Computed values

Calculations on the Zr(Nb) defect in intermetallic Nb2Ni (I4/mcm) (substitution level 1/16) with DFT-r2SCAN yield a ΔE_sub of -0.08 eV. With MACE-MPA-0 (machine-learned potential), we obtain for Si substituting for Ga (site 1 of 2) in Sr3GaSb3 (P21/c) (1 in 8) a ΔE_sub of 0.91 eV. Calculations on the Pd(Ni) defect in intermetallic Nb2PtNi (P4/mmm) (substitution level 1/8) with PET-OMat-S (machine-learned potential) yield a ΔE_sub of -0.29 eV. Calculations on the Sb(Nb) defect in C15 NbCr2 (Fd-3m) (substitution level 1/8) with DFT-HSE06 (remark: doubtful: it includes the strain energy of another functional's geometry) yield a ΔE_sub of -0.10 eV. Calculations on the As(P) defect (7-fold site) in sodium tungsten phosphide Na6WP4 (P63mc) (substitution level 1/16) with GAM (remark: doubtful: it includes the strain energy of another functional's geometry) yield a ΔE_sub of 0.16 eV. Calculations on the Ga(Ge) defect in spinel GeCu2O4 (substitution level 1/4) with SOGGA yield a ΔE_sub of 0.38 eV. Calculations on the Fe(Cr) defect in intermetallic CrMnAl (I4mm) (substitution level 1/9) with DFT-PBEsol yield a ΔE_sub of -0.12 eV. Calculations on the Sn(Ge) defect in zirconium cobalt germanide Zr4Co7Ge6 (Im-3m) (substitution level 1/12) with r2SCAN+SOC yield a ΔE_sub of 1.11 eV. Calculations on La substituting for Y (next to 2 Al, 10 Y and 1 Zn) in Y8ZnAl2 (P-1) (1 in 24) with PET-OMAD-S (machine-learned potential) yield a ΔE_sub of 0.17 eV. Calculations on Pb substituting for Ga in Ga4As3Sb (I-42m) (1 in 20) with DFT-HSE06 (remark: doubtful: it includes the strain energy of another functional's geometry) yield a ΔE_sub of 1.98 eV. Calculations on the Al(Ga) defect in intermetallic TaPd9Ga2 (P4/mmm) (substitution level 1/8) with SevenNet-l3i5 (machine-learned potential) yield a ΔE_sub of -0.61 eV. With DFT-r2SCAN, we obtain for the Lu(Y) defect in intermetallic Y2RuNi (P4/mmm) (substitution level 1/16) a ΔE_sub of -0.24 eV. With SOGGA, we obtain for the Na(Ir) defect in L10 NbIr (substitution level 1/16) (remark: doubtful: it includes the strain energy of another functional's geometry) a ΔE_sub of 3.86 eV. With DFT (LDA), we obtain for Sb substituting for Te (next to 4 Zn) in HgZn2S2Te (P3m1) (1 in 8) (remark: doubtful: it includes the strain energy of another functional's geometry) a ΔE_sub of 1.14 eV. With SOGGA, we obtain for the Bi(Zr) defect in ordered MgHf0.5Zr0.5N2 (P2/m) (substitution level 1/4) a ΔE_sub of 7.30 eV. Calculations on the Ge(Si) defect in tantalum ruthenium silicide Ta2RuSi2 (C2/m) (substitution level 1/12) with MS0 (remark: doubtful: it includes the strain energy of another functional's geometry) yield a ΔE_sub of 0.45 eV.